DFT results

aluminum nitride, Cl_N, charge +1, spin 1/2, about Cs symmetry, nucleus: Al with 4 N at 1.85 to 1.92 Å, 4.84 Å from the atom with the most spin by DD-PBE0 on HSE06 geometries -> quadrupole coupling constant CQ(²⁷Al) 3.33 MHz, atomic spin population (Voronoi partitioning) 0.010 electrons
α-alumina (R-3c), H_i-Mg_Al associate, charge -1, spin 1/2, about C3 symmetry, nucleus: Al with 6 O at 1.83 to 2.02 Å, 3.65 Å from the atom with the most spin, mean of 3 alike by r2SCAN on HSE06 geometries (remark: this charge is never the stable one) -> quadrupole coupling constant CQ(²⁷Al) 2.13 MHz, atomic spin population (Voronoi partitioning) 0.001 electrons